BCl3 adsorbed on bare Ru(0001), coverage 0.99 per nm², intact by vdW-DF2 (remark: at best metastable, as a reacted form is lower in r2SCAN+rVV10) → shortest bond from adsorbate B to surface Ru 2.22 Å